tantalum carbide (Fm-3m, cubic), I bound to the Ta vacancy, I adjacent to 6 C / DFT (r2SCAN) / Bader charge on I 1.53 e / volume of the I atom's Bader basin 13.2 Å^3
clean (111) surface of aluminum, I atom (bonded to Si, and to Al of the surface; one of 2 alike) of intact adsorbed SiH2I2, θ = 0.91 nm⁻² / r²SCAN on r²SCAN+rVV10 geometries / I Bader charge (ground state) -0.62 e / Bader charge on I in the core-hole state, including the charge of the hole -0.07 e / number of electrons gained by the adsorbate on core-hole formation from Bader analysis, which overestimates the charge transfer 0.49
tantalum nitride (P-62m, hexagonal), I(i), another low site, I takes a site of N and pushes that atom out, I next to 5 Ta and 5 N, host Ta/N displaced off the lattice sites, 0.41 Å from the nearest ideal N site / DFT (r2SCAN) / Bader charge on I -0.59 e / volume of the I atom's Bader basin 19.6 Å^3
hydroxylated hexagonal La2O3(0001) (10.0 OH/nm²), I atom (bonded to 2 La of the surface; accepting 2 H bonds from O) of reacted SiH2I2 (split into H2ISi (on O) and I (on La)), θ = 0.83 nm⁻² / r²SCAN on r²SCAN+rVV10 geometries (remark: one of several forms of this termination; the surface is metastable, as it has a lower form; other products may be lower) / I Bader charge (ground state) -0.74 e
Ni3Al (Pm-3m), I migration by the interstitial mechanism, at rest I takes a site of Al and pushes that atom out, at the highest saddle for diffusion in three dimensions, I next to 8 Ni and 4 Al, host Ni displaced off the lattice sites / DFT (r2SCAN) (remark: run without spin, though r2SCAN would give the crystal moments) / Bader charge on I -0.48 e / volume of the I atom's Bader basin 19.3 Å^3